* a-Si3N4 surface model with NH2 and NH terminations (areal densities of 4.3 and 4.3 nm⁻², respectively), band of the Hf-Cl stretch of Cl bonded to Hf (mixed with the Hf-N stretch of NH2 bonded to Hf and Si; one mode per cell) at the reacting site after the step N-H* + HfCl4 → N-HfCl3* + HCl, cell covering 1.2 square nanometres: r2SCAN+rVV10 (remark: not checked against measurements; one small patch, and a learned potential made the glass; the product may have lower forms; less sure, as it couples to atoms that were held) I_IR per cell (E ⊥ surface) 23 km/mol
* Si2Cl6 at the θ-TaN(0001) surface, fully NH-terminated on the next N sites, molecular adsorbate, areal density 1.12 nm⁻²: vdW-DF2 (remark: not checked against measurements; an idealized termination) ΔE_ads (negative means binding) -0.52 eV
* amorphous mixed oxide of indium, gallium and zinc in the atomic proportions 2:1:3, O atom (bonded to 3 In and 1 Zn; 2.85 Å from the defect) at an O vacancy holding one H (charge +1; as H on metal; the missing O was bonded to 2 In and 2 Zn; nearest metals Zn at 1.8 Å, In at 2.0 Å, In at 2.5 Å, Zn at 2.7 Å and In at 3.5 Å): HSE06 on r2SCAN geometries (remark: such values missed their lab check; a learned potential made the glass) ¹⁷O quadrupole coupling constant (C_Q) 1.83 MHz
* bilayer of H-MoSTe (Te-Mo-S from the bottom) on H-MoSTe (S-Mo-Te from the bottom) in AbA BcB stacking, site letters run upward through the stack, cations lowercase and anions uppercase: r2SCAN+rVV10 (remark: not checked against measurements) interlayer gap Δz between the interfacial atomic planes 3.728 Å, electrostatic potential jump from the vacuum below to the vacuum above -19.1 mV, interlayer shear mode of rigid layers 14.4 cm-1, rigid-layer compressional mode frequency 26.6 cm-1, valence band splitting at the K point (top two bands) 31 meV, ΔV (electrostatic potential averaged over atomic sites, top layer − bottom layer) -15.8 mV
* V_Ga near the HfO2/GaAs(110) interface, 7.1 Å toward the GaAs interior from interface 2, at the lower (110) face of GaAs against HfO2, 4 As neighbour shell: HISS (remark: one site in one model; the same calculation in HSE06 missed its lab check) Fermi level position above the GaAs VBM where the stable charge state changes between -2 and -3 0.89 eV
* zinc-blende gallium arsenide in F-43m, C_As-S_As associate, charge 0, Cs symmetry, local vibrational mode: the 2nd highest of 3: r²SCAN proportion of the vibrational mode's kinetic energy localised on the carbon of the defect 0.94, greater of the fractional contributions to the mode kinetic energy from the 2 Ga neighbours 2.06 Å away from the C of the defect 0.03, squared amplitude of the normalised mass-weighted eigenvector on a Ga atom 2.06 Å from the defect C, smaller of 2 such values 0.03, angle of the mode eigenvector to a ⟨110⟩ axis at the defect's carbon atom 0 deg
* reaction Ru(dmbd)(CO)3* → Ru(dmbd)(CO)2* + CO* on Al-terminated RuAl(100) precovered with 14.9 Al per nm², 1.61 nm² cell, dmbd: 2,3-dimethylbutadiene: rev-vdW-DF2 (remark: this method missed its lab check on clean surfaces' barriers; the surface itself rearranges; an adsorbed state may be short-lived; the saddle has no imaginary mode on a rigid slab; the layer is metastable; the saddle is mainly another motion than the bond's breaking) activation barrier relative to the adsorbed reactant 0.79 eV
* monoclinic HfO2 in P21/c, Lu on Hf's site next to interstitial Cu, charge +1, spin 1/2, about C1 symmetry, nucleus: Hf with 7 O at 2.05 to 2.20 Å and 1 Cu at 2.55 Å, 2.55 Å from the atom with the most spin: DD-PBE0 on HSE06 geometries (remark: hardly checked against measurements for such a metal; the isotropic part lacks core polarization) isotropic hyperfine coupling constant of ¹⁷⁷Hf -5.47 MHz, ¹⁷⁷Hf anisotropic hyperfine parameter b (A∥ = a + 2b) -0.30 MHz
* amorphous In-Ga-Zn oxide (In:Ga:Zn = 10:1:1), O atom (bonded to 2 In and 1 Ga; 3.69 Å from the defect) at an O vacancy (charge +2; the missing O was bonded to 2 In and 1 Ga; nearest metals Ga at 2.1 Å, In at 2.4 Å, In at 2.4 Å, Zn at 2.9 Å and In at 3.5 Å): r²SCAN (remark: such values missed their lab check; a learned potential made the glass) ¹⁷O quadrupole coupling constant (C_Q) 5.81 MHz, electric-field-gradient (EFG) asymmetry η 0.37
* SiMe3(NMe2) adsorbed on GaN(0001), with three Cl for every four top Ga atoms, molecular adsorbate, areal density 0.95 nm⁻²: HSE06-D3//r2SCAN+rVV10 (remark: not checked against measurements; the gap nearly closes, so it's sensitive to the cell and method; the slab has an unscreened polarization field) ΔE_ads (negative means binding) -0.57 eV
* otherwise H-covered Si(110), band of the bend of SiH bonded to three Si (4 modes per cell) at the reacting site after the step SiH2Cl2(g) → SiH2Cl* + Cl* (at two bonded surface atoms (bare Si and bare Ge)), 1.3 nm² cell: rev-vdW-DF2 (remark: the product may have lower forms) intensity-weighted centroid of the harmonic frequencies 604 cm-1
* aqueous [Co(C3H4N2)3(H2O)3]²⁺, octahedral, quartet, ligand bound by 3 ring N, protonated at ring N ×3; ligand, in any protonation state: imidazole: B3LYP-D4/C-PCM with no outer waters oxygen–hydrogen bond length for the most positive hydrogen 0.970 Å, zero point energy E_ZP 768.9 kJ mol⁻¹, Co coordination number 6